Computed values

Q: What does HSE06+D3 give for SnSiO3 (No. 148)?
A: The formation enthalpy is -2.26 eV per atom.

Q: What does r2SCAN+rVV10 give for Mg3Hg2Se5 (No. 5)?
A: The theoretical density is 5.32 g/cm³, the signed distance to the hull of all other phases (positive above) is 34 meV atom⁻¹ and the cohesion energy is 3.00 eV per atom.

Q: What does ensemble Monte Carlo (on r2SCAN's valleys corrected by HSE06) give for Lu2Sn2O7 (No. 227)?
A: The electron peak velocity v_peak is 2.08 10⁷ cm/s, the field strength at which the electron drift velocity rises to 90% of its maximum is 410 kV/cm, the longitudinal electron mobility (∥ E, Monte Carlo) is 110 cm²/Vs, the ensemble-averaged electron energy at a field strength of 300 kV/cm is 0.103 eV, the average electron transit velocity for the first 50 nm traveled in a 300 kV/cm field is 1.49 10⁷ cm/s and the electron drift velocity at 300 kV/cm is 1.55 10⁷ cm/s.

Task: estimate the DFT-r2SCAN result for CuGa5Se8 (No. 111).
Answer: theoretical density 5.18 g/cm³, signed distance to the hull of all other phases (positive above) 2 meV atom⁻¹ and cohesion energy 3.40 eV per atom

Task: estimate the DFT-HSE06 result for Cs2WO4 (Pnma) (remark: without LO-TO splitting).
Answer: highest-frequency Γ mode without LO–TO splitting 960 1/cm

Task: estimate the r2SCAN+rVV10 result for Cs2Zn3SnP4 (Cm).
Answer: theoretical bandgap 0.37 eV

Q: What does r2SCAN+U give for layered LiCrO2 (No. 166) (temperature: 300) (remark: without scattering by spins)?
A: The r2SCAN+U Boltzmann-transport lattice thermal conductivity κl along the highest-κ direction at 300 K is 20.34 W/mK, the r2SCAN+U BTE mean phonon thermal conductivity at 300 K neglecting phonon-isotope scattering is 15.59 W/mK, the κph,a (300 K, r2SCAN+U BTE) is 20.34 W/mK, the b-axis κL at 300 K from the phonon BTE with r2SCAN+U is 20.34 W/mK and the phonon thermal conductivity in the c direction at 300 K from the BTE with r2SCAN+U force constants is 5.34 W/mK.

Q: What does linear response in r2SCAN give for CaCu6Ge2 (P4/mmm)?
A: The total EPC strength is 0.30.

Q: What does r2SCAN+rVV10 give for Cu2GeSeS2 (No. 9)?
A: The K0 is 81 GPa.

Task: estimate the DFT-r2SCAN result for a (210)-oriented TaMn3 surface (No. 225).
Answer: surface energy per unit area 2.10 J/m2

Task: estimate the HSE06+D3 result for Hg2Ge2AsP3 (No. 5).
Answer: formation enthalpy -0.01 eV per atom

Task: estimate the r2SCAN+U result for MgV3O7 (No. 62).
Answer: average volume per atom 12.0 Å3/atom

Q: What does r2SCAN+rVV10 give for NbSbO5 (No. 15)?
A: The K0 is 212 GPa.

Task: estimate the DFT-r2SCAN result for a (321)-oriented A15 Ta3Au surface.
Answer: workfunction 4.04 eV

Q: What does DFT-HSE06 give for Ti3GeO8 (C222)?
A: The high-frequency relative permittivity is 4.82, the frequency of the softest optical mode at the Brillouin-zone center is 137 1/cm and the top of the phonon spectrum at Γ with the LO–TO correction applied is 873 1/cm.

Q: What does DFT-r2SCAN give for a (201)-oriented SrIr2GaSi surface (No. 129)?
A: The surface energy per unit area is 1.40 J/m2.

Q: What does optB86b-vdW give for SrSn3Se4 (No. 6)?
A: The magnetic moment per atom is 0.00 μB/atom.

Task: estimate the DFT-r2SCAN result for RhCuGa2 (No. 225).
Answer: plasma frequency anisotropy ωp,mid/ωp,max along the principal axes 1, solar absorptance of a flat surface 34 %, visible light transmittance of a film 10 nm thick 42 %, plasmonic FOM (−Re ε/Im ε) at 633 nm 0.03, power reflection coefficient at 633 nm 37 % and 633 nm reflectivity contrast between light polarizations 0 points

Q: What does r2SCAN+rVV10 give for Ge4TeSe3 (No. 31)?
A: The magnetic moment per atom is 0.00 μB/atom.

Task: estimate the perturbation theory (r2SCAN) result for Au4SiO4 (P42/n).
Answer: electronic dielectric constant supplied to AMSET 6.8

Task: estimate the DFT-HSE06 result for RbCa2Nb3O10 (No. 123).
Answer: formation enthalpy -2.85 eV per atom

Q: What does DFT-r2SCAN give for Nb2FeB2 (No. 127)?
A: The E(lowest non-altermagnetic order) − E(lowest altermagnetic order) is 20.8 meV per magnetic atom, the average AM spin splitting is 0.041 eV, the largest altermagnetic band splitting is 0.34 eV and the current spin polarization P (maximized over direction) is 0.00 %.

Task: estimate the DFT-r2SCAN result for Ti4C3O (No. 166).
Answer: theoretical density 5.00 g/cm³, signed distance to the hull of all other phases (positive above) 31 meV atom⁻¹, cohesion energy 7.02 eV per atom and electronic DOS g(EF) 0.35 per eV per atom

Q: What does DFT-HSE06 give for RaYInO4 (No. 29)?
A: The magnetic moment per atom is 0.00 μB/atom.

Task: estimate the DFT-r2SCAN result for TiPt (No. 164).
Answer: theoretical density 12.89 g/cm³, cohesion energy 6.14 eV per atom and electronic DOS g(EF) 0.666 per eV per atom

Q: What does a fit to the RPA's screening (on r2SCAN's bands) give for CsPbI3 (No. 62)?
A: The reciprocal screening length is 1.13 Å⁻¹.

Q: What does DFT-PBEsol give for In4Te3 (No. 58)?
A: The magnetic moment per atom is 0.00 μB/atom.

Q: What does DFT-r2SCAN give for a (110)-oriented Ca3Cu4Zn4 surface (No. 217)?
A: The surface energy per unit area is 1.06 J/m2.

Task: estimate the the RPA on the rivals' mixture (on r2SCAN's orbitals) result for PtSn4 (No. 68).
Answer: energy relative to the competing phase assemblage in the random-phase approximation -35 meV atom⁻¹

Task: estimate the DD-r2SCANH with spin-orbit coupling result for BaZn2O3 (No. 71).
Answer: theoretical bandgap 4.03 eV

Task: estimate the r2SCAN+U, with HSE06's ε∞ result for Ni2SiO4 (No. 227).
Answer: εs 8.2
As measured, Ni2SiO4 (olivine, Pnma) has a static permittivity of 7.04 (ceramic, microwave frequency, 95.7% dense, Hakki-Coleman resonator).

Q: What does DFT-r2SCAN give for TiW3 (No. 225)?
A: The width of the hyperbolic energy window is 0.00 eV, the C* (CIE L*C*h) is 3, the CIE L* is 78.4, the a* is -1, the CIE 1976 colour parameter b* is 2 and the lowest plasma energy Ep over electric-field directions is 7.42 eV.